## Cd₂ZrSnO₆ (cadmium zirconium tin oxide) [R3]
DFT-r2SCAN results
D_calc: 6.95 g/cm³
energy relative to competing phases: 32 meV atom⁻¹
atomisation energy per atom: 4.99 eV atom⁻¹

## Cl₂F₂La₂Se [R3̄m]
r²SCAN+rVV10 results
D_calc: 4.91 g/cm³
energy relative to competing phases: 24 meV atom⁻¹
atomisation energy per atom: 5.61 eV atom⁻¹